DFT results

Crystal	Space group	System	Theory	Lowest Γ-point phonon frequency excluding acoustic modes (imaginary reported as negative) [cm⁻¹]
UCu₅	F4̄3m	-	PBEsol	98.24
IrCo12Ga3	P4/mmm	-	SevenNet-0 (machine-learned potential)	60.99
Ru₂Te₃	R3̄	-	PBEsol	47.81
Mg₂Au₅P₂	P4/mmm	-	PBEsol	-50.88
Zr₃TiSe	Pm3̄m	-	MACE-MPA-0 (machine-learned potential)	-94.71
Hf₂WPt	P4/mmm	-	PBEsol	96.02
C₂N₂O₆S₂	C2/c	at 3 GPa	HSE06+D3(BJ)	68.33
Hf₃Cr₂C₂N₃	I4mm	-	PET-OMat-S (machine-learned potential)	66.68